{"formula": "tetragonal SrTiO₃", "sg": "No. 140", "case": "Pt dopant on a Ti site (Pt_{Ti}), charge +1, spin 1/2, about C1 symmetry, nucleus: Pt with 6 O at 1.93 to 1.99 Å, part of the defect and with the most spin", "xc": "r²SCAN on HSE06 geometries", "remark": "transition-metal guests' couplings missed their lab check; some of the distortion may be the host's own; the orbital term is left out, and may be large; in a test radical the isotropic part was over 25% off the all-electron value", "b(¹⁹⁵Pt) (A∥ = a_iso + 2b) [MHz]": -175}